r²SCAN run on La₂Rh (R-3m, No. 166) finished: volumetric mass density = 6.55 g/cm3, formation energy ΔEcp relative to the most competing phases = 16 meV/atom, E_coh per atom = 5.03 eV per atom, density of states at the Fermi level = 0.91 per eV per atom
r²SCAN+rVV10 run on Sr3Pt2 (R-3) finished: volumetric mass density = 7.44 g/cm3, formation energy ΔEcp relative to the most competing phases = -15 meV/atom, E_coh per atom = 4.38 eV per atom, density of states at the Fermi level = 0.39 per eV per atom
r²SCAN run on alpha-tin(II) sulfide (Pnma, No. 62) finished: volumetric mass density = 4.90 g/cm3, formation energy ΔEcp relative to the most competing phases = 11 meV/atom, E_coh per atom = 3.58 eV per atom [experiment: density = 5.22 g/cm³ (orthorhombic, 298 K), cohesive energy = 682 kJ/mol (heats of formation)]
r²SCAN+rVV10 run on Sr2Mg2Sb2Te (R-3m) finished: volumetric mass density = 4.41 g/cm3, formation energy ΔEcp relative to the most competing phases = 0 meV/atom, E_coh per atom = 3.48 eV per atom
r²SCAN run on TaCoSi (F-43m) finished: volumetric mass density = 10.18 g/cm3, E_coh per atom = 6.40 eV per atom
GGA-PBEsol run on NbS2 (I4/m) finished: volumetric mass density = 4.08 g/cm3, formation energy ΔEcp relative to the most competing phases = 119 meV/atom, density of states at the Fermi level = 0.64 per eV per atom [experiment: NbS2 (rhombohedral, R3m): density = 4.4 g/cm³ (298 K)]
r²SCAN run on B₃O₆Sn (R3, No. 146) finished: volumetric mass density = 3.42 g/cm3, formation energy ΔEcp relative to the most competing phases = 41 meV/atom, E_coh per atom = 6.18 eV per atom
r²SCAN run on O₉Si₄Sr (C2/m, No. 12) finished: volumetric mass density = 2.99 g/cm3, formation energy ΔEcp relative to the most competing phases = 35 meV/atom, E_coh per atom = 6.36 eV per atom